{"compound": "TaO(PO4)", "space_group": "Pnma, No. 62", "method": "r²SCAN", "formation energy from the elements [eV per atom]": -2.81}
{"compound": "ScGa2AlO6", "space_group": "C2/c, No. 15", "method": "r²SCAN", "E_above_hull [meV per atom]": 36, "cohesive energy per atom [eV per atom]": 5.83, "density ρ [g/cm³]": 4.75}
{"compound": "Sr3Ga2N4", "space_group": "Pnna, No. 52", "system": "at a temperature of 300 K", "method": "r²SCAN", "heat-carrier mean free path (median) [nm]": 20, "thermal-conductivity-weighted median phonon group velocity [km s⁻¹]": 2.6, "median relaxation time of heat-carrying phonons [ps]": 7.6}
{"compound": "Ni3Mo2O8(TeO3)", "space_group": "C2/m, No. 12", "method": "r2SCAN+U", "minimum molybdenum–oxygen bond distance d_min [Å]": 1.74, "minimum tellurium–oxygen bond distance d_min [Å]": 1.87, "minimum nickel–oxygen bond distance d_min [Å]": 2.01}
{"compound": "olivine-type NaYGeO4", "method": "r²SCAN", "specific heat at constant volume at 298 K [J/g·K]": 0.543}
{"compound": "BaSrMnS3", "space_group": "Pnma, No. 62", "system": "at a temperature of 300 K", "method": "r2SCAN+rVV10", "lattice thermal conductivity κ_L of an individual 100 nm crystallite along the a axis [W/m·K]": 1.1, "intragranular κ_lat along the b axis (grain size 100 nm) [W/m·K]": 2.2, "c-axis lattice thermal conductivity of a single 100 nm grain [W/m·K]": 0.97}
{"compound": "Mg14ZnCoO16", "space_group": "P4/mmm, No. 123", "method": "r2SCAN+U", "specific heat at constant volume at 298 K [J/g·K]": 0.828}
{"compound": "ordered Mg0.5Zn0.5S", "space_group": "Pmc2_1, No. 26", "method": "r²SCAN", "highest polar LO phonon frequency [cm-1]": 413}
{"compound": "Ba2CuTeO6", "space_group": "I4/mmm", "method": "r2SCAN and HSE06", "high-frequency dielectric constant": 4.20, "ε_0 − ε_∞": 12.6, "refr. index": 2.05, "optical birefringence": 0.104, "sub-gap reflectivity R": 0.119, "optical polarizability [Å³ per formula unit]": 16.8}
{"compound": "CsAgF3", "space_group": "I4/mcm, No. 140", "method": "r²SCAN", "vibrational free energy at 50 K [meV per atom]": 32, "vibrational free energy at 100 K [meV per atom]": 27, "vibrational free energy at 200 K [meV per atom]": 6, "vibrational free energy at 298 K [meV per atom]": -26, "vibrational free energy at 600 K [meV per atom]": -165, "vibrational free energy at 1000 K [meV per atom]": -409}
{"compound": "Zn2TeSe", "space_group": "R3m", "method": "r2SCAN + SOC", "remark": "The undoped crystal's own electrons and holes change the coefficient by 10 μV/K or more up to 10¹⁸ per cm³ at 900 K, and the second set's often at heavier doping and lower temperature too. Those values hang on the gap, and on giving electrons and holes the same relaxation time. r2SCAN usually makes a gap too narrow. HSE06 gives these bands a gap of 1.26 eV", "thermoelectric power of the undoped crystal at 600 K with density-of-states scattering [μV K⁻¹]": -650, "thermoelectric power of the undoped crystal at 900 K with density-of-states scattering [μV K⁻¹]": -456}
{"compound": "BiVO(PO4)", "space_group": "P-1, No. 2", "system": "at a temperature of 300 K", "method": "r2SCAN+U", "heat-carrier mean free path (median) [nm]": 61, "thermal-conductivity-weighted median phonon group velocity [km s⁻¹]": 2.5, "median relaxation time of heat-carrying phonons [ps]": 23}
{"compound": "Na2Sn(C2O4)2", "space_group": "C2/c, No. 15", "system": "electron transport", "method": "r2SCAN + SOC", "thermoelectric power at 600 K and a carrier density of 1e+18 cm⁻³ [μV K⁻¹]": -764, "thermoelectric power at 600 K and a carrier density of 1e+19 cm⁻³ [μV K⁻¹]": -565, "thermoelectric power at 600 K and a carrier density of 1e+20 cm⁻³ [μV K⁻¹]": -367, "thermoelectric power at 600 K and a carrier density of 1e+21 cm⁻³ [μV K⁻¹]": -172}
{"compound": "ordered MoSe1.5S0.5", "space_group": "P3m1, No. 156", "method": "HSE06 + SOC", "ratio of a-axis electrical conductivity to relaxation time at 600 K without doping [×10¹⁸ per Ω m s]": 8.4e-05, "ratio of a-axis electrical conductivity to relaxation time at 900 K without doping [×10¹⁸ per Ω m s]": 0.0072, "undoped electrical conductivity over relaxation time along the c axis at 600 K [×10¹⁸ per Ω m s]": 1.6e-05, "undoped electrical conductivity over relaxation time along the c axis at 900 K [×10¹⁸ per Ω m s]": 0.0015}
{"compound": "luzonite-type In0.25Ga0.75P", "space_group": "P-43m, No. 215", "method": "r²SCAN", "average on-site harmonic force constant for indium [N/m]": 170, "average on-site harmonic force constant for gallium [N/m]": 158, "average on-site harmonic force constant for phosphorus [N/m]": 192}
{"compound": "Ag3TaSe2S2", "space_group": "Cmm2, No. 35", "system": "positive charge carriers (holes)", "method": "HSE06 + SOC", "maximum power factor divided by relaxation time at 300 K [×10¹⁰ W/(m K² s)]": 14, "maximum power factor divided by relaxation time at 600 K [×10¹⁰ W/(m K² s)]": 38, "maximum power factor divided by relaxation time at 900 K [×10¹⁰ W/(m K² s)]": 56}
{"compound": "Ga4GeS7", "space_group": "Pc, No. 7", "method": "r²SCAN", "remark": "signs depend on the cell's orientation", "Pockels tensor component r33 [pm/V]": 3.54, "Pockels tensor component r51 [pm/V]": 2.01, "Pockels tensor component r42 [pm/V]": 0.69, "Pockels tensor component r13 [pm/V]": 0.53, "Pockels tensor component r31 [pm/V]": 0.35, "Pockels tensor component r23 [pm/V]": 0.18}
{"compound": "Sr4Sn3O10", "space_group": "I4/mmm, No. 139", "method": "r²SCAN", "static relative permittivity": 27.9}
{"compound": "Mg3SeS2", "space_group": "Cc, No. 9", "system": "positive charge carriers (holes)", "method": "r2SCAN + SOC", "thermoelectric power at 300 K and a carrier density of 1e+18 cm⁻³ [μV K⁻¹]": 652, "thermoelectric power at 300 K and a carrier density of 1e+19 cm⁻³ [μV K⁻¹]": 454, "thermoelectric power at 300 K and a carrier density of 1e+20 cm⁻³ [μV K⁻¹]": 264, "thermoelectric power at 300 K and a carrier density of 1e+21 cm⁻³ [μV K⁻¹]": 102}
{"compound": "KOsF6", "space_group": "R-3, No. 148", "method": "r2SCAN and HSE06", "high-frequency dielectric constant": 2.25, "ε_0 − ε_∞": 3.33, "refr. index": 1.50, "optical birefringence": 0.023, "sub-gap reflectivity R": 0.040, "optical polarizability [Å³ per formula unit]": 8.24}
{"compound": "Ti5S4", "space_group": "I4/m", "method": "r²SCAN", "dimensionless electron–phonon coupling (EPC) strength λ": 0.78, "partial λ of the lowest three phonon branches relative to λ_tot [%]": 20, "superconducting T_c [K]": 9.2, "anisotropic T_c [K]": 10, "McMillan T_c [K]": 9.7, "Allen–Dynes T_c [K]": 10}
{"compound": "CsGdP4O12", "space_group": "P2_1/c, No. 14", "method": "r²SCAN", "vibrational free energy at 50 K [meV per atom]": 93, "vibrational free energy at 100 K [meV per atom]": 92, "vibrational free energy at 200 K [meV per atom]": 83, "vibrational free energy at 298 K [meV per atom]": 67, "vibrational free energy at 600 K [meV per atom]": -10, "vibrational free energy at 1000 K [meV per atom]": -164}
{"compound": "Zn3Mo2O9", "space_group": "P2_1/m, No. 11", "system": "positive charge carriers (holes)", "method": "r2SCAN + SOC", "thermoelectric power at 300 K and a carrier density of 1e+18 cm⁻³ [μV K⁻¹]": 634, "thermoelectric power at 300 K and a carrier density of 1e+19 cm⁻³ [μV K⁻¹]": 436, "thermoelectric power at 300 K and a carrier density of 1e+20 cm⁻³ [μV K⁻¹]": 242, "thermoelectric power at 300 K and a carrier density of 1e+21 cm⁻³ [μV K⁻¹]": 72}
{"compound": "SmVO4", "space_group": "I4_1/amd, No. 141", "system": "at a temperature of 300 K", "method": "r²SCAN", "a-axis phonon thermal conductivity κ_ph [W/m·K]": 8.2, "b-axis lattice thermal conductivity [W/m·K]": 8.2, "LTC along the c-axis [W/m·K]": 10}